Calculated properties

DFT-r2SCAN predicts that Ti4Fe3Ru (P4/mmm, no. 123) has an energy of formation of -0.37 eV per atom.